[SevenNet-0 (machine-learned potential)] Zr4CdC2As [P-6m2]: elastic constant C44 = 48.12 GPa, Poisson's ratio (Hill average) = 0.340, longitudinal speed of sound in a polycrystal = 5.324 km/s, transverse speed of sound in a polycrystal = 2.623 km/s, elastic Debye temperature = 336.7 K
[r2SCAN] Ga₃Se₃S [R3̄m, rhombohedral]: elastic constant C33 = 119.7 GPa, elastic constant C44 = 21.71 GPa, Poisson's ratio (Hill average) = 0.345, longitudinal speed of sound in a polycrystal = 4.360 km/s, transverse speed of sound in a polycrystal = 2.122 km/s, elastic Debye temperature = 254.6 K
[HSE06+D3(BJ)] Zr₂PtS₆ [C2/m, monoclinic], 6 GPa: theoretical smallest direct gap = 1.120 eV, hole mass (harmonic mean over directions) = 0.370 m_e
[PBEsol] LiMnS₂ [C2/m, monoclinic], 6 GPa: lattice constant a = 5.816 Å, lattice constant b = 3.286 Å, lattice constant c = 5.579 Å, density = 3.925 g/cm³, mean distance to the nearest neighbour = 2.323 Å, mean distance from the Mn site to its 6 nearest neighbours = 2.292 Å
[SevenNet-l3i5 (machine-learned potential)] Ba2Mg6GaSi2 [Cm]: shear modulus (Hill average) = 16.34 GPa, Young's modulus (Hill average) = 42.54 GPa, Poisson's ratio (Hill average) = 0.302, longitudinal speed of sound in a polycrystal = 4.346 km/s, transverse speed of sound in a polycrystal = 2.316 km/s, elastic Debye temperature = 256.5 K
[r2SCAN] Sr₂CoAuIn₄ [Amm2, orthorhombic] (remark: doubtful: the k-mesh, or the interpolation on it, may be too coarse): lattice constant a = 7.898 Å, lattice constant c = 11.35 Å
[HSE12s] BiP [C2/m, monoclinic], 0.5 GPa: theoretical band gap = 0.00 eV
[PET-OMAD-S (machine-learned potential)] BaCaBiBr [R3̄m, rhombohedral], -1.5% axial strain in the [11̄00] direction: volume = 38.3 Å³/atom
[r2SCAN] CoPtNi₂Si₄ [I4mm, tetragonal]: lowest optical phonon at the zone centre (negative if imaginary) = 83.48 cm⁻¹
[vdW-DF3-opt1] CdGa₂SiO₆ [R3, rhombohedral]: electron effective mass = 0.24 m_e
[r2SCAN] Sc₂GaAlN₄ [I4̄, tetragonal], -3% axial strain in the [110] direction: lowest optical phonon at the zone centre (negative if imaginary) = 216.9 cm⁻¹, mean electronic relative permittivity = 5.696, long-wavelength refractive index (mean over directions) = 2.387
[PBEsol+SOC] Au₆Al [R3̄, rhombohedral], 10 GPa: density of states within about 0.2 eV of the Fermi level = 0.312 states/eV per atom